According to r²SCAN, BaCrIr5P2 (space group P4/mmm) has a density of 13.16 g/cm^3, a cohesive energy E_c of 5.96 eV/atom and a N(E_F) of 0.48 per eV per atom.
According to r2SCAN+rVV10, Ga4SeS5 (space group Pmm2) has a density of 3.92 g/cm^3 and a ΔE vs. competing phases of 8 meV per atom.
According to r²SCAN, scheelite RbRuO4 has a density of 3.71 g/cm^3, a ΔE vs. competing phases of -18 meV per atom and a cohesive energy E_c of 4.29 eV/atom.
According to r2SCAN+D3, Mg(OH)2·H2O (space group P1) has a density of 2.24 g/cm^3 and a ΔE vs. competing phases of 81 meV per atom.
According to GGA-PBE, NaCoS2 (space group I-42d) has a density of 3.06 g/cm^3, a ΔE vs. competing phases of 110 meV per atom, a cohesive energy E_c of 3.64 eV/atom and a N(E_F) of 0.25 per eV per atom.
According to r2SCAN+U, NiVO4 (space group Cmcm) has a density of 4.31 g/cm^3.
At the GGA-PBE level, B2 TiC shows a density of 4.99 g/cm^3, a ΔE vs. competing phases of 1177 meV per atom, a cohesive energy E_c of 6.23 eV/atom and a N(E_F) of 1.21 per eV per atom. Measurements on TiC (NaCl type, Fm-3m) find a cohesive energy of 7.33 eV per atom. Measurements on TiC (cubic, Fm-3m) find a density of 4.93 g/cm³ (293 K).
At the GGA-PBE level, TbNiAs (space group P6_3/mmc) shows a density of 8.75 g/cm^3, a ΔE vs. competing phases of -16 meV per atom and a N(E_F) of 0.44 per eV per atom.
At the r2SCAN+rVV10 level, K4Li3As7Te7O42 (space group P3) shows a density of 4.32 g/cm^3 and a cohesive energy E_c of 4.07 eV/atom.
At the r²SCAN level, Rb3AlO3 (space group C2/m) shows a density of 4.04 g/cm^3, a ΔE vs. competing phases of -62 meV per atom and a cohesive energy E_c of 4.16 eV/atom.
According to r2SCAN+U, NaNiFeF7 (space group C2/c) has a density of 3.34 g/cm^3 and a ΔE vs. competing phases of 42 meV per atom.
According to r²SCAN, Eu3Au2Zn2As4 (space group P-3m1) has a density of 8.41 g/cm^3, a ΔE vs. competing phases of 17 meV per atom, a cohesive energy E_c of 3.46 eV/atom and a N(E_F) of 0.13 per eV per atom.
According to r²SCAN, Ba2HfZrO6 (space group Fm-3m) has a density of 7.22 g/cm^3, a ΔE vs. competing phases of 0 meV per atom and a cohesive energy E_c of 6.94 eV/atom.
According to r²SCAN, Os3Be5Si (space group P-62m) has a density of 11.64 g/cm^3, a ΔE vs. competing phases of 143 meV per atom, a cohesive energy E_c of 5.58 eV/atom and a N(E_F) of 0.23 per eV per atom.
According to GGA-PBE, Y2ScAs2 (space group P4/mbm) has a density of 5.43 g/cm^3, a ΔE vs. competing phases of 41 meV per atom, a cohesive energy E_c of 4.90 eV/atom and a N(E_F) of 0.97 per eV per atom.
At the r2SCAN+U level, Pb4MnO5 (space group P21/m) shows a density of 7.38 g/cm^3.